First-principles data

[PBEsol] monoclinic Hf₂Nb₇ (space group C2/m): shear sound speed (polycrystalline) = 1.915 km/s, elastic Debye temperature θD = 244.7 K
[PBEsol] Ba3MgO4 (space group Pm-3m): shear sound speed (polycrystalline) = 2.763 km/s, elastic Debye temperature θD = 345.4 K
[HSE06] orthorhombic CuNbNiRu (space group Pmmm): shear sound speed (polycrystalline) = 3.219 km/s, elastic Debye temperature θD = 454.0 K
[PET-OMAD-S (machine-learned potential)] monoclinic MoSe₆W (space group C2/m): shear sound speed (polycrystalline) = 2.498 km/s, elastic Debye temperature θD = 296.5 K
[PBEsol] VPd2Cu (space group I4/mmm): shear sound speed (polycrystalline) = 2.967 km/s, elastic Debye temperature θD = 416.2 K
[HSE06] Ag2CuMg (space group Pmm2): shear sound speed (polycrystalline) = 1.822 km/s, elastic Debye temperature θD = 239.2 K
[PET-OMAD-S (machine-learned potential)] MgBe3Se4 (space group P-43m): shear sound speed (polycrystalline) = 2.951 km/s, elastic Debye temperature θD = 366.4 K
[MACE-MPA-0 (machine-learned potential)] monoclinic GaLaOSSe (space group P2₁/m): shear sound speed (polycrystalline) = 2.160 km/s, elastic Debye temperature θD = 267.1 K
[SevenNet-l3i5 (machine-learned potential)] triclinic MoNb₃Ni₃Ru₃W₂ (space group P1̄) (remark: doubtful: it relaxed to a cell whose proportions differ from the given one's by over 8%): shear sound speed (polycrystalline) = 1.679 km/s, elastic Debye temperature θD = 231.1 K
[r2SCAN] orthorhombic N₂VW (space group Pmm2): shear sound speed (polycrystalline) = 4.551 km/s, elastic Debye temperature θD = 710.6 K
[PBEsol] rhombohedral Hf₂PdTe₆ (space group R3̄): shear sound speed (polycrystalline) = 1.119 km/s, elastic Debye temperature θD = 122.3 K
[PBEsol] tetragonal AlMoRh (space group I4mm): shear sound speed (polycrystalline) = 3.662 km/s, elastic Debye temperature θD = 503.3 K
[PET-OMAD-S (machine-learned potential)] Cd5PbSe6 (space group C2/m): shear sound speed (polycrystalline) = 1.960 km/s, elastic Debye temperature θD = 228.3 K
[PET-MAD-S 1.6 (machine-learned potential)] orthorhombic Ag₂Cu₂LaLuZn₆ (space group Imm2): shear sound speed (polycrystalline) = 2.092 km/s, elastic Debye temperature θD = 270.8 K
[MACE-MPA-0 (machine-learned potential)] ZrTiNi4Si4 (space group Cmmm): shear sound speed (polycrystalline) = 3.732 km/s, elastic Debye temperature θD = 521.5 K
[PBEsol] trigonal C₃CrSiTa (space group P3m1): shear sound speed (polycrystalline) = 3.246 km/s, elastic Debye temperature θD = 480.0 K
[PET-OMAD-S (machine-learned potential)] HfZrH4 (space group P4/mmm): shear sound speed (polycrystalline) = 1.612 km/s, elastic Debye temperature θD = 265.0 K
[PBEsol] orthorhombic Ga₂MnReSi₂ (space group Imma): shear sound speed (polycrystalline) = 3.854 km/s, elastic Debye temperature θD = 540.8 K
[PBEsol] trigonal HfTi₃Zn₂ (space group P3̄m1): shear sound speed (polycrystalline) = 2.492 km/s, elastic Debye temperature θD = 327.4 K
[PBEsol] trigonal Al₂As₂BP (space group P3m1): shear sound speed (polycrystalline) = 3.572 km/s, elastic Debye temperature θD = 443.6 K
[r2SCAN] monoclinic PbSe₃Te₂Zn₄ (space group Cm): shear sound speed (polycrystalline) = 1.620 km/s, elastic Debye temperature θD = 179.8 K
[PET-MAD-S 1.6+D3(BJ) (machine-learned potential)] cubic Na₈S₃Se (space group Pm3̄m): shear sound speed (polycrystalline) = 2.951 km/s, elastic Debye temperature θD = 342.4 K
[PBEsol] orthorhombic BeS₂Te₂Zn₃ (space group Amm2): shear sound speed (polycrystalline) = 2.506 km/s, elastic Debye temperature θD = 297.4 K
[r2SCAN] triclinic BrCaCl₅MgTl₂ (space group P1): shear sound speed (polycrystalline) = 1.735 km/s, elastic Debye temperature θD = 191.5 K
[PBEsol] orthorhombic MgSeTe₄Zn₄ (space group Imm2): shear sound speed (polycrystalline) = 1.979 km/s, elastic Debye temperature θD = 217.8 K
[PBE0-1/3] Co4As2P2SeS3 (space group P1): shear sound speed (polycrystalline) = 4.641 km/s, elastic Debye temperature θD = 630.0 K
[PBEsol] monoclinic AlInN₄Sc₂ (space group C2/m): shear sound speed (polycrystalline) = 4.840 km/s, elastic Debye temperature θD = 722.1 K
[PBEsol] ScCoIr2B2 (space group Cccm): shear sound speed (polycrystalline) = 3.271 km/s, elastic Debye temperature θD = 476.2 K
[PET-MAD-S 1.6 (machine-learned potential)] triclinic Ge₃Mg₄N₈Si (space group P1): shear sound speed (polycrystalline) = 4.862 km/s, elastic Debye temperature θD = 712.6 K
[PBEsol] SrPb5Te6 (space group C2/m): shear sound speed (polycrystalline) = 1.766 km/s, elastic Debye temperature θD = 180.6 K
[PET-MAD-S 1.6 (machine-learned potential)] orthorhombic BeSeTeZn (space group Pmc2₁): shear sound speed (polycrystalline) = 2.590 km/s, elastic Debye temperature θD = 302.6 K
[MACE-MPA-0 (machine-learned potential)] triclinic Ba₂SSe₇Sr₂Ti₂ (space group P1): shear sound speed (polycrystalline) = 1.600 km/s, elastic Debye temperature θD = 168.2 K